When CuAgK2Te2 [P-6m2] is calculated with mBEEF, the effective mass of electrons is 0.11 m_0.
We ran r2SCAN on SrCdSn2O6 [R3] and found that its effective mass of electrons is 0.26 m_0.